First-principles data

NiFe3Si4 (R3), isolated As solute atom by r²SCAN → solution enthalpy ΔH_sol of arsenic 0.90 eV, solution energy of As at the solubility limit 1.05 eV, change in supercell volume due to one As atom 3.3 Å^3, change in heat of solution ΔH_sol on going from the elemental reference to saturation 0.15 eV